## zinc-blende cadmium sulphide, boron replacing cadmium (B$_{\mathrm{Cd}}$)
DD-RSH-CAM results
nearest-neighbour B–S distance, charge state +1: 2.01 angstrom
B off-site displacement, q = +1: 0.02 angstrom